Computed values

According to HSE06 hybrid DFT, substitutional Fe on the Ga site complexed with substitutional Ge on the Ga site (Fe(Ga)–Ge(Ga)) in wurtzite GaN (P6_3mc) (charge 0, spin 2, about C1 symmetry, nucleus: Ga with 4 N at 1.90 to 2.00 Å, 3.17 Å from the atom with the most spin) (remark: the sign means little, as η is near 1) has a nuclear quadrupole coupling constant (NQCC) of gallium-69 of 17.9 MHz and a η of 0.90. According to HSE06 hybrid DFT, Hf on Ga's site next to a vacancy of Ga in β-Ga2O3 (C2/m) (charge -1, spin 1/2, on the Ga site with 4 O at a mean 1.84 Å and the Ga site with 4 O at a mean 1.84 Å, about Cs symmetry, nucleus: Ga with 4 O at 1.83 to 1.86 Å, 3.27 Å from the atom with the most spin, mean of 2 alike) (remark: this charge is never the stable one) has a nuclear quadrupole coupling constant (NQCC) of gallium-69 of 13.7 MHz, a η of 0.69 and a net spin within the atom's Voronoi cell of -0.001 electrons.